{"formula": "Mg2GaSbO6", "sg": "R3", "case": "at 600 K", "xc": "DFT-r2SCAN", "lattice thermal conductivity within one 100 nm grain (a) [W/(m K)]": 4.0, "lattice thermal conductivity within one 100 nm grain (b) [W/(m K)]": 4.0, "lattice thermal conductivity within one 100 nm grain (c) [W/(m K)]": 4.2}
{"formula": "GaTa(PO4)2(SO4)", "sg": "Cc", "xc": "DFT-r2SCAN", "mean electronic permittivity": 2.89}
{"formula": "BiCs₃O₃", "sg": "P2₁3", "xc": "r²SCAN+rVV10", "remark": "without LO-TO splitting", "highest zone-center phonon frequency [cm-1]": 599}
{"formula": "AgBaSb", "sg": "P-6m2", "xc": "r²SCAN+rVV10 and r²SCAN", "largest shear thickness coupling k2 [%]": 0.0, "largest clamped film e31f [C/m²]": 0.01, "largest harvesting figure [GPa]": 0}
{"formula": "ferroelectric TaLiO₃", "case": "Ta 4f7/2 XPS peak", "xc": "DFT-HSE06", "binding energy from the valence band top [eV]": 22.39}
{"formula": "BaAg2GeSe4", "sg": "I222", "xc": "r²SCAN+SOC", "remark": "The undoped crystal's own electrons and holes change the coefficient by 10 μV/K or more up to 10¹⁸ per cm³ at 600 K and up to 10¹⁹ at 900 K, and the second set's often at heavier doping and lower temperature too. Those values hang on the gap, and on giving electrons and holes the same relaxation time. r2SCAN usually makes a gap too narrow. HSE06 gives these bands a gap of 0.93 eV", "undoped conductivity over relaxation time (a, 300 K) [×10¹⁸ per Ω m s]": 0.00030, "undoped conductivity over relaxation time (a, 600 K) [×10¹⁸ per Ω m s]": 0.052, "undoped conductivity over relaxation time (a, 900 K) [×10¹⁸ per Ω m s]": 0.39, "undoped conductivity over relaxation time (b, 300 K) [×10¹⁸ per Ω m s]": 0.00028, "undoped conductivity over relaxation time (b, 600 K) [×10¹⁸ per Ω m s]": 0.047, "undoped conductivity over relaxation time (b, 900 K) [×10¹⁸ per Ω m s]": 0.34}
{"formula": "IrSbS₄", "sg": "C2/m", "case": "temp. 600 K", "xc": "r²SCAN+rVV10", "lattice thermal conductivity within one 100 nm grain (a) [W/(m K)]": 3.1, "lattice thermal conductivity within one 100 nm grain (b) [W/(m K)]": 13, "lattice thermal conductivity within one 100 nm grain (c) [W/(m K)]": 12}
{"formula": "Ga₂CaTe₄", "sg": "Cccm", "xc": "r²SCAN and r²SCAN+rVV10", "electronic permittivity": 9.01, "ionic permittivity": 5.64, "refractive index": 3.00, "birefringence": 0.494, "reflectance below the gap": 0.250, "electronic polarisability [Å³ per formula unit]": 37.8}